Task: estimate the DFT-PBEsol result for Al2PSb (space group R3m) (pressurized to 2 GPa).
Answer: change in volume -2.809 %

Q: What does DFT-HSE06 give for Mn2ZrO6 (space group P-31m) (pressurized to 7.5 GPa) (remark: not the ground state)?
A: The change in volume is -2.923 %.

Task: estimate the DFT-r2SCAN result for CuNiIr (space group I4mm) (pressurized to 10 GPa).
Answer: change in volume -3.826 %

Task: estimate the HSE06+D3 result for LaHBrI (space group R3m) (pressurized to 0.5 GPa).
Answer: change in volume -3.081 %

Q: What does DFT-r2SCAN give for TiSiC2 (space group P-4m2) (pressurized to 10 GPa)?
A: The change in volume is -4.670 %.

Q: What does DFT-HSE06 give for SnCa3Se4 (space group P4/mmm) (pressurized to 2 GPa)?
A: The change in volume is -3.554 %.

Q: What does DFT-r2SCAN give for In4PAsSb2 (space group R3m) (at 1.5 GPa)?
A: The change in volume is -2.725 %.

Task: estimate the DFT-r2SCAN result for NiCrBaAs2 (space group I-4m2) (pressurized to 12 GPa).
Answer: change in volume -12.73 %

Q: What does r2SCAN+rVV10 give for Ge2MnSe4 (space group R-3m) (pressurized to 1 GPa)?
A: The change in volume is -2.416 %.

Q: What does DFT-r2SCAN give for Al3GaNb2 (space group R-3m) (pressurized to 3 GPa)?
A: The change in volume is -1.894 %.

Q: What does DFT-HSE06 give for HgCd2Mg2Te5 (space group R3m) (pressurized to 3 GPa)?
A: The change in volume is -6.474 %.

Q: What does DFT-r2SCAN give for Ga2AlPAs2 (space group I-4m2) (at 2 GPa)?
A: The change in volume is -2.384 %.